Calculated properties

P, sheet by HISS => ionization potential (IP) 5.71 eV